Calculations on Pb2CdSnTe4 (space group R3m) (at 1 GPa) with r2SCAN yield a calculated band gap of 0.30 eV.
With PBEsol, we obtain for monoclinic InGaPAs (space group Cm) a cell volume per atom of 24.0 Å³/atom.
With r2SCAN, we obtain for tetragonal La5Ag4Si (space group P4/mmm) a cell volume per atom of 27.3 Å³/atom.
Calculations on monoclinic CuGeSiP3 (space group Cm) (Cm order with 57% unlike pairs) with PET-MAD-S 1.6 (machine-learned potential) yield a shear modulus (VRH average) of 42.10 GPa, a VRH Young's modulus of 108.1 GPa, a highest Γ-point phonon frequency of the simulation cell of 488.8 cm-1, an E − E(Cm order, 71% unlike pairs) of 42.56 meV/atom, a Hill-averaged Poisson ratio of 0.283 and an aggregate compressional wave velocity VP of 6.022 km/s.
Calculations on Ba2FeNbO6 (space group P4/mmm) (P4/mmm order with 67% unlike pairs) with PET-OMat-S (machine-learned potential) yield a cell volume per atom of 14.0 Å³/atom.
With r2SCAN, we obtain for rhombohedral Li2AgAsI6 (space group R-3) (at 2 GPa) (remark: doubtful) an average electron effective mass of 0.47 m_e.
Calculations on ZrTi5S8 (space group Cmmm) with GFN1-xTB (tight binding) yield a density of states N(E) averaged over approximately EF ± 0.4 eV of 2.958 states/eV per atom.
Calculations on monoclinic K2AlGaSe4 (space group C2) (C2 order with 33% unlike pairs) with PBEsol yield a cell volume per atom of 29.3 Å³/atom.
Calculations on trigonal PtTl2F6 (space group P-3m1) with PBEsol (remark: doubtful) yield a directionally averaged hole effective mass (harmonic mean) of 2.609 m_e.
With HSE06, we obtain for cubic YGaBr6 (space group Fm-3m) a calculated Eg^dir of 1.991 eV.
Calculations on Sr3Hf2S7 (space group I4/mmm) with HSE06 yield a density ρ of 4.683 g/cm^3, a ⟨dNN⟩ of 2.623 Å, a unit-cell parameter a of 4.922 Å, a unit-cell edge length c of 24.71 Å and a mean first-shell distance at the Sr site of 3.369 Å.
Calculations on orthorhombic BaSrRu2O6 (space group Imm2) with HSE06 yield a magnetic moment per atom of 0.40 μB per atom.
With r2SCAN, we obtain for tetragonal ScRu2Co (space group P4/mmm) a density of states N(E) averaged over approximately EF ± 0.2 eV of 0.914 states/eV per atom, an avg. Fermi velocity vF of 4.241 10⁵ m/s, an electron spin polarization in an energy window around EF of -13.59 % and a highest spin magnetic moment among all atomic sites of 1.718 μB.
With rVV10, we obtain for monoclinic C14H8Se2 (space group P2_1/c) (+2% biaxial strain in the (100) plane, other dimensions held) (remark: doubtful) a directionally averaged hole effective mass (harmonic mean) of 2.185 m_e.
With SevenNet-l3i5 (machine-learned potential), we obtain for orthorhombic Pt5Cu7 (space group Cmmm) an enthalpy of formation of -0.10 eV/atom.
With PBEsol, we obtain for orthorhombic Ti2CuAl (space group Pmmm) (-1.5% biaxial strain in the (001) plane) a density of states N(E) averaged over approximately EF ± 0.2 eV of 0.935 states/eV per atom, a total energy per atom referenced to zero strain of 5.109 meV/atom and a mean biaxial stress (tension positive) of -3.304 GPa.
Calculations on triclinic C14H12N2Se4 (space group P-1) (at 2 GPa) with DD-r2SCANH yield a calculated band gap of 1.32 eV.
With AM05, we obtain for L12 VPd3 (+0.5% biaxial strain in the (001) plane) a magnetic moment per atom of 0.31 μB per atom.
With DD-RSH-CAM, we obtain for monoclinic K3AlP2 (space group C2/c) a calculated band gap of 2.53 eV.
With PBEsol, we obtain for monoclinic Mg2Sn2P3As (space group C2) a lowest ω_opt(Γ) (< 0 if imaginary) of 73.02 cm-1.
With PBEsol, we obtain for trigonal Sr3Al3Si2SbO14 (space group P321) (remark: doubtful) a directionally averaged hole effective mass (harmonic mean) of 4.567 m_e.
Calculations on Rb2PdBrCl2I (space group Amm2) with PBEsol yield an enthalpy of formation of -1.32 eV/atom.
With r2SCAN, we obtain for perovskite-type YRh3B a density of states N(E) averaged over approximately EF ± 0.2 eV of 0.675 states/eV per atom.
Calculations on tetragonal CoPt4Fe3 (space group I4/mmm) with r2SCAN (remark: not the ground state) yield a cell volume per atom of 13.8 Å³/atom.
With HSE06+D3(BJ), we obtain for orthorhombic W3ZrS6Te2 (space group Imm2) a density of states N(E) averaged over approximately EF ± 0.4 eV of 0.232 states/eV per atom.
Calculations on rhombohedral Nb4Mo2Co7 (space group R3m) (+3.6% biaxial strain in the (0001) plane, other dimensions held) with PBEsol yield a ⟨dNN⟩ of 2.506 Å, a shortest Nb–X distance (X in the first shell) of 2.567 Å and a distance from Nb to its farthest first-shell neighbor of 3.128 Å.
With PBEsol, we obtain for trigonal LaMnSbO6 (space group P312) a highest spin magnetic moment among all atomic sites of 2.693 μB, a magnetocrystalline anisotropy energy (MAE, easy axis positive) of 0.001 meV/atom, a magnetocrystalline anisotropy energy density (positive for an easy axis) of 0.013 MJ/m³ and a local orbital moment on the most magnetic species of -0.022 μB.
With r2SCAN, we obtain for monoclinic K2H2Te (space group C2/c) (remark: doubtful) a directionally averaged hole effective mass (harmonic mean) of 4.312 m_e.
Calculations on orthorhombic Ta7W (space group Cmmm) (+2% uniaxial strain along [100]) with EAM (force field) yield a total energy per atom referenced to zero strain of 3.369 meV/atom and a σ (uniaxial, tension positive) of 3.089 GPa.
Calculations on triclinic C5H10N2NiO8 (space group P-1) with r2SCAN+rVV10 yield a magnetic moment per atom of 0.08 μB per atom.
With mBJ, we obtain for KHCl2 (space group R-3m) an average electron effective mass of 1.32 m_e.
With PBEsol, we obtain for CoNi3Cu2 (space group P3m1) (+1.2% uniaxial strain along [11-20]) a magnetic moment per atom of 0.53 μB per atom.